| compound | space group | method | remark | result |
|---|---|---|---|---|
| CuCdO$_{2}$ | P4/mmm, no. 123 | r²SCAN+U | - | site magnetic moment (max.) 0.58 μB; spontaneous magnetization 0.00 T; energy gain of the FM state over the most stable alternative spin configuration -176 meV per magnetic atom |
| Y$_{5}$N$_{4}$ | R$\bar{3}$m, no. 166 | r²SCAN | the magnetic order is undecided | site magnetic moment (max.) 0.11 μB; spontaneous magnetization 0.05 T; magnitude of the spin polarisation P at the Fermi energy 8 % |
| CaIr$_{2}$O$_{5}$ | P$\bar{1}$, no. 2 | r²SCAN | - | site magnetic moment (max.) 0.42 μB; spontaneous magnetization 0.00 T; energy gain of the FM state over the most stable alternative spin configuration -11.3 meV per magnetic atom |
| FeAsO$_{3}$ | R$\bar{3}$, no. 148 | r²SCAN+U+rVV10 | - | site magnetic moment (max.) 3.98 μB; spontaneous magnetization 0.00 T; energy gain of the FM state over the most stable alternative spin configuration -23 meV per magnetic atom |
| bixbyite titanium(III) oxide | - | r²SCANh | - | site magnetic moment (max.) 0.72 μB; spontaneous magnetization 0.43 T; energy gain of the FM state over the most stable alternative spin configuration 1 meV per magnetic atom |
| CmPS$_{3}$ | Pna2$_{1}$, no. 33 | r²SCAN+rVV10 | the magnetic order is undecided | site magnetic moment (max.) 6.70 μB; spontaneous magnetization 0.00 T; energy gain of the FM state over the most stable alternative spin configuration -1 meV per magnetic atom |
| Mn$_{5}$SiO$_{12}$ | P$\bar{1}$, no. 2 | r²SCAN+U | the magnetic order is undecided | site magnetic moment (max.) 2.52 μB; spontaneous magnetization 0.00 T; energy gain of the FM state over the most stable alternative spin configuration -26 meV per magnetic atom |
| Ti4CO2 | P-3m1 | r²SCAN+rVV10 | - | site magnetic moment (max.) 0.64 μB; spontaneous magnetization 0.00 T; magnitude of the spin polarisation P at the Fermi energy 0.00 %; energy gain of the FM state over the most stable alternative spin configuration -30 meV per magnetic atom |
| Ca₂ZnIrO₆ | P2₁/c, monoclinic | r²SCAN | - | site magnetic moment (max.) 1.13 μB; spontaneous magnetization 0.00 T; energy gain of the FM state over the most stable alternative spin configuration -31 meV per magnetic atom |
| V$_{2}$AlAs$_{3}$ | Cm, no. 8 | r²SCAN+rVV10 | - | site magnetic moment (max.) 0.70 μB; spontaneous magnetization 0.00 T; magnitude of the spin polarisation P at the Fermi energy 0.00 %; energy gain of the FM state over the most stable alternative spin configuration -124 meV per magnetic atom |
| MgNiMnO$_{4}$ | C2/c, no. 15 | r²SCAN+U | - | site magnetic moment (max.) 2.66 μB; spontaneous magnetization 0.00 T; energy gain of the FM state over the most stable alternative spin configuration -28 meV per magnetic atom |
| Ti2RuO6 | P21/c | r²SCAN | - | site magnetic moment (max.) 0.98 μB; spontaneous magnetization 0.00 T; energy gain of the FM state over the most stable alternative spin configuration -171 meV per magnetic atom |
| La2MnIrN4 | C2/c | r²SCAN | the magnetic order is undecided | site magnetic moment (max.) 1.84 μB; spontaneous magnetization 0.20 T; magnitude of the spin polarisation P at the Fermi energy 74 %; energy gain of the FM state over the most stable alternative spin configuration 2 meV per magnetic atom |
| MgMn$_{3}$Al$_{2}$Ge$_{2}$ | P$\bar{4}$m2, no. 115 | r²SCAN | - | site magnetic moment (max.) 3.69 μB; spontaneous magnetization 0.36 T; magnitude of the spin polarisation P at the Fermi energy 26 %; energy gain of the FM state over the most stable alternative spin configuration -41.1 meV per magnetic atom |
| Nb$_{2}$SeS$_{2}$ | C222$_{1}$, no. 20 | optB88-vdW | - | site magnetic moment (max.) 1.00 μB; spontaneous magnetization 0.00 T; energy gain of the FM state over the most stable alternative spin configuration -25 meV per magnetic atom |
| MgHfMn$_{2}$ | Cm, no. 8 | r²SCAN | the magnetic order is undecided | site magnetic moment (max.) 3.77 μB; spontaneous magnetization 0.01 T; magnitude of the spin polarisation P at the Fermi energy 4 % |
| Mg2CoPd | Fm-3m | r²SCAN | - | site magnetic moment (max.) 1.70 μB; spontaneous magnetization 0.00 T; magnitude of the spin polarisation P at the Fermi energy 0.00 %; energy gain of the FM state over the most stable alternative spin configuration -92 meV per magnetic atom |
| BaNi$_{3}$Se$_{4}$ | I$\bar{4}$2m, no. 121 | r²SCAN | - | site magnetic moment (max.) 0.82 μB; spontaneous magnetization 0.06 T; magnitude of the spin polarisation P at the Fermi energy 16 %; energy gain of the FM state over the most stable alternative spin configuration 8 meV per magnetic atom |
| LaV3SiBi | R-3m | r²SCAN | the magnetic order is undecided | site magnetic moment (max.) 2.29 μB; spontaneous magnetization 0.09 T; magnitude of the spin polarisation P at the Fermi energy 46 % |
| YFe$_{2}$B$_{2}$ | I4/mmm, no. 139 | r²SCAN | the magnetic order is undecided | site magnetic moment (max.) 1.69 μB; spontaneous magnetization 0.57 T; magnitude of the spin polarisation P at the Fermi energy 8 %; energy gain of the FM state over the most stable alternative spin configuration 0.0 meV per magnetic atom |
| GdRuO$_{3}$ | Cmcm, no. 63 | r²SCAN | - | site magnetic moment (max.) 6.85 μB; spontaneous magnetization 0.00 T; energy gain of the FM state over the most stable alternative spin configuration -22 meV per magnetic atom |
| Ta6Co7 | R-3m | r²SCAN | - | site magnetic moment (max.) 1.69 μB; spontaneous magnetization 0.00 T; magnitude of the spin polarisation P at the Fermi energy 0.00 %; energy gain of the FM state over the most stable alternative spin configuration -14 meV per magnetic atom |
| Sr4S3 | I-43d | r²SCAN | - | site magnetic moment (max.) 0.14 μB; spontaneous magnetization 0.13 T; magnitude of the spin polarisation P at the Fermi energy 100 % |
| VO$_{2}$ (vanadium dioxide) | Pmma, no. 51 | r²SCAN+U | - | site magnetic moment (max.) 0.85 μB; spontaneous magnetization 0.39 T; energy gain of the FM state over the most stable alternative spin configuration 5 meV per magnetic atom |